Simulation summary

Calculations on a Cl atom (in Cl2Mo; bonded to Mo, and to W of the surface; one of 2 alike) of reacted MoCl5 (split into Cl2Mo (on W) and 3 × Cl (on W)) on clean (110) surface of tungsten (coverage 0.88 per nm²) with RPBE ΔSCF on r²SCAN+rVV10 geometries (remark: its lab check passed, but had no case like this; other products may be lower) yield a core-level Cl 2p3/2 binding energy (from the Fermi level, calibrated to one measured line) of 198.97 eV.